| crystal | symmetry | method | remark | result |
|---|---|---|---|---|
| K2AuHF6 | P-1, No. 2 | r2SCAN shifted to the HSE06 gap | - | onset of direct absorption at 1 per μm 4.91 eV; theoretical onset above band gap 0.18 eV; onset of direct absorption at 10 per μm 5.91 eV; direct absorption at 589 nm 0.00 per μm; efficiency of an ideal solar cell 0.5 μm thick by direct absorption 0.0 % |
| Y3Li4AsS8 | R-3m, No. 166 | r2SCAN | - | field gradient Vzz (Y) 1.97 ×10²¹ V/m²; field gradient's asymmetry (Y) 0.06; field gradient Vzz (As) -1.66 ×10²¹ V/m²; field gradient's asymmetry (As) 0.00; quadrupole coupling size (As) 12.5 MHz; highest NQR line (As) 6.24 MHz |
| CsTe2Se | P-1 | r2SCAN+rVV10 | - | electrons per atom (filled shells, Se 4p) 4.5; band centre from the valence band top (filled shells, Se 4p) -2.63 eV |
| MgBi2Se4 | Fd-3m, No. 227 | r2SCAN+rVV10 | - | gap slope with pressure 9.9 meV/GPa; theoretical gap slope with log volume -0.54 eV; theoretical least direct gap slope with log volume -1.62 eV; hydrostatic bulk modulus 54.0 GPa |
| PuCu2LaO2Te2 | P4mm, No. 99 | r2SCAN | - | magnetic moment 0.0 μB per atom |
| NiMgAg2F6 | Fm-3m, No. 225 | r2SCAN+U | - | nearest neighbours (Mg–F) 1.95 Å; nearest neighbours (Ni–F) 1.98 Å; nearest neighbours (Ag–F) 2.78 Å |
| Al3FeHf | Pnma, No. 62 | r2SCAN | - | formation energy -0.3 eV per atom |
| Al4CuFe3 | P4/mmm, No. 123 | r2SCAN | - | plasma frequency 3.20 eV; rms Fermi velocity 3.14 ×10⁵ m/s; resistivity times mean free path 16.9 ×10⁻¹⁶ Ω m²; lowest plasma frequency 2.05 eV; highest plasma frequency 3.65 eV; resistivity times mean free path along best axis 13.7 ×10⁻¹⁶ Ω m² |
| PuSc2Cs3S6 | C2/m, No. 12 | r2SCAN+rVV10 | - | nearest neighbours (Sc–S) 2.64 Å; nearest neighbours (Pu–S) 2.79 Å; nearest neighbours (Cs–S) 3.37 Å |
| C8H20BiCuI5N | P-1, No. 2 | r2SCAN+rVV10 | - | field gradient Vzz (N) 0.139 ×10²¹ V/m²; field gradient's asymmetry (N) 0.51; quadrupole coupling size (N) 0.069 MHz; highest NQR line (N) 0.060 MHz; field gradient Vzz (Bi) -16.0 ×10²¹ V/m²; field gradient's asymmetry (Bi) 0.48 |
| C13H12BF2N3 | P-1, No. 2 | r2SCAN + SOC | - | r2SCAN gap with the coupling 1.93 eV |
| Ca2PdGa12 | P4/mmm | r2SCAN | - | mean interband ε2 from 800 to 2500 nm 36 |
| InNi2Ho4Ge4 | C2/m, No. 12 | r2SCAN | - | field gradient Vzz (Ni) -2.64 ×10²¹ V/m²; field gradient's asymmetry (Ni) 0.53; quadrupole coupling size (Ni) 10.4 MHz; highest NQR line (Ni) 5.42 MHz; field gradient Vzz (In) -7.89 ×10²¹ V/m²; field gradient's asymmetry (In) 0.49 |
| In3Mg2Sr2 | Cmcm, No. 63 | r2SCAN | - | permittivity at 633 nm (ε1) 1.5; permittivity at 633 nm (ε2) 29 |
| IrK2Cl4F2 | C2/m, No. 12 | r2SCAN | - | effective density of valence states at 300 K 8.8e+19 per cm³; distance to the next valence band of its spin 0.42 eV; distance to the valence top of the other spin 0.27 eV |
| In4Rh2LaSr | Amm2, No. 38 | r2SCAN | - | field gradient Vzz (Sr) 5.49 ×10²¹ V/m²; field gradient's asymmetry (Sr) 0.83; quadrupole coupling size (Sr) 40.5 MHz; highest NQR line (Sr) 6.35 MHz; field gradient Vzz (La) 6.50 ×10²¹ V/m²; field gradient's asymmetry (La) 0.36 |
| Rh6HfSc5 | Cmmm, No. 65 | r2SCAN | - | colour CIELAB (L*) 71; colour CIELAB (a*) 10; colour CIELAB (b*) 14; colour CIELAB (C*) 17 |
| Mg4Ni5Bi4 | R3m | r2SCAN | - | states at the Fermi level per eV per atom of its element (Ni 3d) 0.60; states at the Fermi level per eV per atom of its element (Bi 6s) 0.046; states at the Fermi level per eV per atom of its element (Bi 6p) 0.48 |
| Ba12As5N2 | C2/m | r2SCAN+rVV10 | - | electrons per atom (filled shells, Ba 5p) 6.0; band centre from the valence band top (filled shells, Ba 5p) -14.14 eV; electrons per atom (filled shells, As 4s) 1.8; band centre from the valence band top (filled shells, As 4s) -9.85 eV; electrons per atom (filled shells, As 4p) 4.8; band centre from the valence band top (filled shells, As 4p) -1.91 eV |
| Al4TiSc5 | P4/mmm, No. 123 | r2SCAN | metallic, and in good metals electrons carry most of the heat | bulk over shear modulus 1.77; longitudinal sound speed 6.62 km/s; transverse sound speed 3.75 km/s; mean sound speed 4.17 km/s; Debye temperature 461 K; minimum lattice thermal conductivity 1.1 W/(m K) |
| Ba3Al2Si3 | Cmcm | r2SCAN | - | interband ε2 (3 eV) 19; interband ε2 (5 eV) 6.0 |
| SnZn3Sr2Ge4 | P-4m2, No. 115 | r2SCAN | - | colour CIELAB (L*) 80; colour CIELAB (a*) 2; colour CIELAB (b*) -1; colour CIELAB (C*) 2 |
| Cr2ScB6 | P6/mmm, No. 191 | r2SCAN | - | states at the Fermi level per eV per atom of its element (Sc 3d) 0.14; states at the Fermi level per eV per atom of its element (Cr 3d) 0.60; states at the Fermi level per eV per atom of its element (B 2p) 0.065 |
| BiLa4AsSe2 | P2/m, No. 10 | r2SCAN+rVV10 | - | elastic constant (C46) 23.1 GPa |